| crystal | system | theory | remark | substitutional energy [eV] |
|---|---|---|---|---|
| ZnSe | Cu substituting for Zn, 1 in 16 | DFT-LDA | doubtful: it includes the strain energy of another functional's geometry | 1.47 |